diamond cubic Si [Fd-3m], C<sub>i</sub>–Sn<sub>Si</sub> pair, energetically preferred configuration in each charge state by HSE06 → change in formation energy at a hydrostatic volume change of -1.5% (charge 0) 178 meV, change in formation energy at a hydrostatic volume change of +1.5% (charge 0) -175 meV, change in formation energy at -2% biaxial strain in the (001) plane in the most favourable orientation (charge 0) -75 meV, change in formation energy at +2% biaxial strain in the (001) plane in the most favourable orientation (charge 0) -507 meV, change in formation energy at -1% strain under uniaxial stress along [110] in the most favourable orientation (charge 0) -69 meV, change in formation energy at +1% strain under uniaxial stress along [110] in the most favourable orientation (charge 0) -148 meV
baddeleyite (ZrO<sub>2</sub>), H<sub>i</sub>–Mg<sub>Zr</sub> pair, energetically preferred configuration in each charge state by HSE06 (remark: the pair may not be bound; not checked against measurements) → change in formation energy at a hydrostatic volume change of -1.5% (charge -3, Fermi level at the valence band top) 125 meV, change in formation energy at a hydrostatic volume change of +1.5% (charge -3, Fermi level at the valence band top) -70 meV, change in formation energy at +2% biaxial strain in the (001) plane (charge -3, Fermi level at the valence band top) -332 meV, change in formation energy at -1% strain under uniaxial stress along [100] (charge -3, Fermi level at the valence band top) 166 meV, change in formation energy at +1% strain under uniaxial stress along [100] (charge -3, Fermi level at the valence band top) -155 meV
cubic InP [F-43m], Li<sub>In</sub>, energetically preferred configuration in each charge state by HSE06 → change in formation energy at a hydrostatic volume change of -1.5% (charge -2, Fermi level at the valence band top) -58 meV, change in formation energy at a hydrostatic volume change of +1.5% (charge -2, Fermi level at the valence band top) 47 meV, change in formation energy at -2% biaxial strain in the (001) plane in the most favourable orientation (charge -2, Fermi level at the valence band top) -235 meV, change in formation energy at +2% biaxial strain in the (001) plane in the most favourable orientation (charge -2, Fermi level at the valence band top) -208 meV, change in formation energy at -1% strain under uniaxial stress along [110] in the most favourable orientation (charge -2, Fermi level at the valence band top) -121 meV, change in formation energy at +1% strain under uniaxial stress along [110] in the most favourable orientation (charge -2, Fermi level at the valence band top) -51 meV
4H-SiC [P63mc], Al on C's site, in its lowest form at each charge by HSE06 (remark: the same atoms are lower as another defect; the spin is unsure; not checked against measurements) → change in formation energy at a hydrostatic volume change of -1.5% (charge +1, Fermi level at the valence band top) 368 meV, change in formation energy at a hydrostatic volume change of +1.5% (charge +1, Fermi level at the valence band top) -361 meV, change in formation energy at -2% biaxial strain in the (001) plane (charge +1, Fermi level at the valence band top) 722 meV, change in formation energy at +2% biaxial strain in the (001) plane (charge +1, Fermi level at the valence band top) -601 meV, change in formation energy at -1% strain under uniaxial stress along [100] in the most favourable orientation (charge +1, Fermi level at the valence band top) 194 meV, change in formation energy at +1% strain under uniaxial stress along [100] in the most favourable orientation (charge +1, Fermi level at the valence band top) -103 meV
wurtzite GaN, Be<sub>Ga</sub>, energetically preferred configuration in each charge state by HSE06 (remark: not checked against measurements) → change in formation energy at a hydrostatic volume change of -1.5% (charge -1, Fermi level at the valence band top) -134 meV, change in formation energy at a hydrostatic volume change of +1.5% (charge -1, Fermi level at the valence band top) 124 meV, change in formation energy at -2% biaxial strain in the (001) plane (charge -1, Fermi level at the valence band top) -357 meV, change in formation energy at +2% biaxial strain in the (001) plane (charge -1, Fermi level at the valence band top) 157 meV, change in formation energy at -1% strain under uniaxial stress along [100] (charge -1, Fermi level at the valence band top) -94 meV, change in formation energy at +1% strain under uniaxial stress along [100] (charge -1, Fermi level at the valence band top) 17 meV
beta-Si<sub>3</sub>N<sub>4</sub>, Ti<sub>i</sub>, energetically preferred configuration in each charge state by HSE06 (remark: the supercell may bias an open shell's anisotropy; not checked against measurements) → change in formation energy at a hydrostatic volume change of -1.5% (charge +2, Fermi level at the valence band top) 66 meV, change in formation energy at a hydrostatic volume change of +1.5% (charge +2, Fermi level at the valence band top) -63 meV, change in formation energy at -2% biaxial strain in the (001) plane (charge +2, Fermi level at the valence band top) 238 meV, change in formation energy at +2% biaxial strain in the (001) plane (charge +2, Fermi level at the valence band top) -187 meV, change in formation energy at -1% strain under uniaxial stress along [100] (charge +2, Fermi level at the valence band top) 44 meV, change in formation energy at +1% strain under uniaxial stress along [100] (charge +2, Fermi level at the valence band top) -19 meV
HfO<sub>2</sub> [Pca2<sub>1</sub>], V<sub>O</sub>–Ti<sub>Hf</sub> pair, energetically preferred configuration in each charge state by HSE06 (remark: not checked against measurements) → change in formation energy at a hydrostatic volume change of -1.5% (charge +2, Fermi level at the valence band top) -99 meV, change in formation energy at a hydrostatic volume change of +1.5% (charge +2, Fermi level at the valence band top) 72 meV, change in formation energy at -2% biaxial strain in the (001) plane (charge +2, Fermi level at the valence band top) -54 meV, change in formation energy at +2% biaxial strain in the (001) plane (charge +2, Fermi level at the valence band top) -61 meV, change in formation energy at -1% strain under uniaxial stress along [100] (charge +2, Fermi level at the valence band top) 7 meV, change in formation energy at +1% strain under uniaxial stress along [100] (charge +2, Fermi level at the valence band top) -28 meV
Au [Fm-3m], Pd<sub>Au</sub> by PBEsol (remark: this method missed its lab check) → change in formation energy at a hydrostatic volume change of -1.5% -46 meV, change in formation energy at a hydrostatic volume change of +1.5% 43 meV, change in formation energy at -2% biaxial strain in the (111) plane -33 meV, change in formation energy at +2% biaxial strain in the (111) plane 46 meV, change in formation energy at -1% strain under uniaxial stress along [100] 0 meV, change in formation energy at +1% strain under uniaxial stress along [100] 3 meV
alpha-Al<sub>2</sub>O<sub>3</sub> [R-3c], Ca<sub>Al</sub>, energetically preferred configuration in each charge state by HSE06 (remark: not checked against measurements) → change in formation energy at a hydrostatic volume change of -1.5% (charge -1, Fermi level at the valence band top) 308 meV, change in formation energy at a hydrostatic volume change of +1.5% (charge -1, Fermi level at the valence band top) -303 meV, change in formation energy at -2% biaxial strain in the (001) plane (charge -1, Fermi level at the valence band top) 734 meV, change in formation energy at +2% biaxial strain in the (001) plane (charge -1, Fermi level at the valence band top) -928 meV, change in formation energy at -1% strain under uniaxial stress along [100] in the most favourable orientation (charge -1, Fermi level at the valence band top) 124 meV, change in formation energy at +1% strain under uniaxial stress along [100] in the most favourable orientation (charge -1, Fermi level at the valence band top) -167 meV
beta-Ga<sub>2</sub>O<sub>3</sub> [C2/m], H<sub>i</sub>–N<sub>O</sub> pair, energetically preferred configuration in each charge state by HSE06 (remark: the pair may not be bound; the supercell may bias an open shell's anisotropy; not checked against measurements) → change in formation energy at a hydrostatic volume change of -1.5% (charge +3, Fermi level at the valence band top) 135 meV, change in formation energy at a hydrostatic volume change of +1.5% (charge +3, Fermi level at the valence band top) -142 meV, change in formation energy at -2% biaxial strain in the (001) plane (charge +3, Fermi level at the valence band top) 164 meV, change in formation energy at +2% biaxial strain in the (001) plane (charge +3, Fermi level at the valence band top) 141 meV, change in formation energy at -1% strain under uniaxial stress along [100] (charge +3, Fermi level at the valence band top) -62 meV, change in formation energy at +1% strain under uniaxial stress along [100] (charge +3, Fermi level at the valence band top) 69 meV
w-AlN, V<sub>N</sub>–Mg<sub>Al</sub> pair, energetically preferred configuration in each charge state by HSE06 (remark: not checked against measurements) → change in formation energy at a hydrostatic volume change of -1.5% (charge +1, Fermi level at the valence band top) 130 meV, change in formation energy at a hydrostatic volume change of +1.5% (charge +1, Fermi level at the valence band top) -138 meV, change in formation energy at -2% biaxial strain in the (001) plane (charge +1, Fermi level at the valence band top) 93 meV, change in formation energy at +2% biaxial strain in the (001) plane (charge +1, Fermi level at the valence band top) -189 meV, change in formation energy at -1% strain under uniaxial stress along [100] in the most favourable orientation (charge +1, Fermi level at the valence band top) 13 meV, change in formation energy at +1% strain under uniaxial stress along [100] in the most favourable orientation (charge +1, Fermi level at the valence band top) -34 meV
Cu [Fm-3m], Nb on Cu's site by PBEsol (remark: this method missed its lab check) → change in formation energy at a hydrostatic volume change of -1.5% 126 meV, change in formation energy at a hydrostatic volume change of +1.5% -118 meV, change in formation energy at -2% biaxial strain in the (111) plane 205 meV, change in formation energy at +2% biaxial strain in the (111) plane -207 meV, change in formation energy at -1% strain under uniaxial stress along [100] 10 meV, change in formation energy at +1% strain under uniaxial stress along [100] -18 meV